DFT results

With LDA+U, we obtain for strontium copper palladium chloride (Sr2CuPdCl8) (Fmmm, no. 69) (remark: not the ground state; doubtful: it includes the strain energy of another functional's geometry) an energy of mixing from SrCuCl4 and SrPdCl4 in the I4/mcm structure of -0.270 meV/atom.